crystal & system & method & remark & result \\
\hline
a-Si3N4 with 4.3 NH2/nm² and 4.3 NH/nm² & H2 adsorbed on a full inhibitor layer of CF3COOH (bound by CF3COOH + NH2* → C2O2F3* + NH3; 3.4 per nm²), 1.16 nm² cell & r2SCAN+rVV10 & one patch of a glass that a learned potential made; the slab has a lower form & change in the cell's dipole moment on adsorption (positive if its positive end points outward) 0.01 e Å; zero-point correction to the adsorption energy 0.05 eV; harmonic entropy of adsorption (250 °C, 1 bar) -69 J/(mol K) \\
α-cristobalite SiO2(101) with 4.9 OCH3 per nm² & (dimethylamino)trimethylsilane adsorbed, 1.63 nm² cell & r2SCAN+rVV10 & a lower, reacted state exists & change in the cell's dipole moment on adsorption (positive if its positive end points outward) -0.18 e Å; zero-point correction to the adsorption energy 0.04 eV; harmonic entropy of adsorption (250 °C, 1 bar) -181 J/(mol K) \\
clean Ru(0001) surface & trimethoxy(propyl)silane adsorbed, 1.01 nm² cell & r2SCAN+rVV10 & - & change in the cell's dipole moment on adsorption (positive if its positive end points outward) 0.88 e Å; change in work function on adsorption -1.59 eV; zero-point correction to the adsorption energy 0.01 eV; harmonic entropy of adsorption (250 °C, 1 bar) -233 J/(mol K) \\
TiN(111), with a full layer of O in the places of the next N, and H on one O in three & MoF6 adsorbed, 0.93 nm² cell & r2SCAN+rVV10 & includes a rearrangement of the surface & change in the cell's dipole moment on adsorption (positive if its positive end points outward) -1.17 e Å; change in work function on adsorption 2.27 eV; zero-point correction to the adsorption energy 0.00 eV; harmonic entropy of adsorption (250 °C, 1 bar) -162 J/(mol K) \\